Computed values

Within HSE06, Zn2SSe (P3m1) is found to have a calculated minimum direct energy gap of 2.682 eV.